Calculated properties

low-density amorphous InGaZnO₄ (4.75 g/cm³), Ga atom (bonded to 4 O; 3.96 Å from the defect) at an O vacancy holding one H (charge -1; as H on metal; the missing O was bonded to 1 In and 2 Ga; nearest metals Ga at 1.6 Å, Ga at 1.8 Å, In at 2.3 Å, Zn at 3.2 Å and Zn at 3.2 Å) by LAK on r²SCAN geometries (remark: such values missed their lab check; a learned potential made the glass; metals trap two of the electrons, and in HSE06 such forms are almost never as stable as charge +1) => ⁷¹Ga quadrupole coupling constant (C_Q) 14.9 MHz